First-principles data

compound, space group, system, theory, remark, activation energy of diffusion at a fixed vacancy concentration [eV]
OsAl, Pm-3m, "Hf migration by the vacancy mechanism, on Al's site, paired with a vacancy of Al", DFT-r2SCAN, this method missed its lab check, 4.32